Computed values

Cs3RbCd2Pb2 [Pm], Al substituting for Pb (8-fold site), 1 in 8; TM; theoretical occupied-unoccupied gap: 0.183 eV
Y4As2SbBi [P2/m]; r2SCAN meta-GGA; E_form: -1.53 eV atom⁻¹
clinopyroxene SrCoGe2O6, (001) face, 5.3 Å film; HSE06 hybrid DFT; ionisation energy: 6.74 eV
LaScHfPt2 [F222]; vdW-DF-cx; volume: 22.3 Å3/atom
MgLa2O4 [Cmce], (110) face, 7.5 Å film; v2-sregTM; ionisation energy: 4.66 eV
Y4BiS3 [Cmmm]; DFT (PBEsol); volume: 22.7 Å3/atom
AgCd2GaSe4 [I-42m]; r2SCAN+rVV10; hole effective mass (harmonic mean over directions): 0.268 m_0
MgPd4In3 [I4/mmm], neutral Pd-on-In antisite (Pd_In) (8-fold site), 32-atom cell; r2SCAN meta-GGA; average DOS within approximately ±0.4 eV of the Fermi level: 0.350 states/eV per atom